Crystal & Symmetry & Method & Remark & Energy of mixing from PtAlO4 and NiAlO4 in the Pmmm structure [meV/atom] \\
\hline
orthorhombic Al2PtNiO8 & Pmmm, orthorhombic & BEEF-vdW & doubtful: the cell and its end members may not have kept one structure & -9.325 \\